Simulation summary

[r²SCAN] Pt₄Pd₂GeSi₂ (space group #71), -1.5% uniaxial strain along [010]: distance from germanium to the furthest atom in its first coordination sphere = 2.549 Å, mean transverse normal strain = 0.643 %